PET-OMat-S (machine-learned potential) run on AgAu2Sn2 [No. 156] finished: single-crystal elastic constant C44 = 3.46 GPa, Hill-averaged Poisson ratio = 0.473, polycrystalline longitudinal sound velocity = 2.534 km s⁻¹, polycrystalline transverse sound velocity = 0.568 km s⁻¹, θ_D^el = 67.81 K